DFT results

Within transition-state theory on rev-vdW-DF2//r2SCAN+rVV10, the reaction Ru(EtCp)2 → C14H17Ru* + H* (by C-H scission; Ru(EtCp)2 = bis(ethylcyclopentadienyl)ruthenium) at a full inhibitor layer of butanoic acid (bound by nPrCOOH → C4H7O2* + ½ H2; 6.1 per nm²), less one molecule per cell, on pristine Cu(111) (10 Pa gas pressure, 1.48 nm² cell) (remark: not checked against measurements; an unconfirmed saddle; assumes that the H is carried off; the inhibitors move aside, over an unknown barrier; with estimated vibrations) is found to have a log10 of the net rate per site in s⁻¹ at 150 °C, for this reaction in the absence of competing ones of -22.8, a log10 of the net rate per site in s⁻¹ at 250 °C, for this reaction in the absence of competing ones of -18.6 and a log10 of the net rate per site in s⁻¹ at 350 °C, for this reaction in the absence of competing ones of -15.6.

The reaction [C4H9S]* + HfCp(OMe)3 → OMe* + [C4H9S]Hf(C5H5)(OMe)2 (HfCp(OMe)3 = (cyclopentadienyl)trimethoxohafnium) at a full inhibitor layer of butanethiol (bound by BuSH + OH* → C4H9S* + H2O; 3.3 per nm²) on a-HfO₂ (6.7 OH/nm²) (10 Pa gas pressure, 1.19 nm² cell) was studied in transition-state theory on optB88-vdW//r2SCAN+rVV10 (remark: not checked against measurements; from a constrained structure, not a true saddle; in the adsorbed product the ligand only bridges to the surface; one patch of a glass that a learned potential made; with estimated vibrations), where its lg(k_rev/s⁻¹), T = 250 °C equals 12.1.